r²SCAN+rVV10 run on Fm-3m Pt(111) on R-3m Y2C(0001) finished: W_sep = 4.74 J m-2, minimum distance across the interface d_min = 2.75 Å, ΔΦ (Pt relative to Y₂C) = 1.89 eV
r²SCAN+rVV10 run on CsAu(100) (Pm-3m)/MoO₃(100) (Pnma) junction finished: W_sep = 0.682 J m-2, minimum distance across the interface d_min = 2.89 Å, interface dipole potential = -5.34 eV
r²SCAN+rVV10 run on MgSiAs₂(001) (I-42d)/BaSnO₃(100) (Pm-3m) junction finished: W_sep = 1.75 J m-2, minimum distance across the interface d_min = 2.03 Å, interface dipole potential = 1.26 eV
r²SCAN+rVV10 run on Au(111) (Fm-3m)/RbAlF₄(001) (P4/mbm) junction (remark: this method failed a lab check: work of separation) finished: W_sep = 0.198 J m-2